[PET-MAD-S 1.6 (machine-learned potential)] TaVSn2 (space group Imm2): mean atomic volume = 21.5 Å3/atom
[PBEsol+DMFT] Mn3FeRh2 (space group P4/mmm): computed electronic band gap = 0.00 eV
[HSE06] K3H2F (space group Immm), at 1.5 GPa: mean atomic volume = 19.9 Å3/atom
[MACE-MPA-0 (machine-learned potential)] potassium selenide KSe8 (space group I-4m2): ω_max(Γ) of the simulation cell = 261.4 cm⁻¹
[PET-OMAD-S (machine-learned potential)] Ti5Al2 intermetallic (space group C2/m), at 12 gigapascals: mean atomic volume = 14.7 Å3/atom
[MACE-MPA-0 (machine-learned potential)] Ti2ZnN (space group P63/mmc): mean atomic volume = 13.4 Å3/atom
[LDA] nickel lead fluoride NiPbF6 (space group R-3) (remark: doubtful: the gap is so narrow that the bands may be crossed or inverted): computed electronic band gap = 0.04 eV
[HSE06] scandium niobium boride ScNb2B4 (space group Immm): formation energy per atom = -0.92 eV/atom
[r2SCAN+D3(BJ)] Pt3RhCu2Al6 intermetallic (space group I4mm), -2% biaxial strain parallel to (001): mean atomic volume = 13.4 Å3/atom
[PBEsol] Pt2AgGa intermetallic (space group P4/mmm): θ_D^el = 262.1 K
[PBEsol] NaLiBe2Sb2 (space group P-3m1): ρ_calc = 4.153 g/cc, mean nearest-neighbour (NN) spacing = 2.629 Å, a-axis length = 4.133 Å, average nearest-neighbor distance at the 3-coordinate Sb site = 2.478 Å
[AM05] indium gallium nitride In2Ga3N5 (space group I-4m2) (remark: doubtful: it includes the strain energy of another functional's geometry): formation energy per atom = -0.37 eV/atom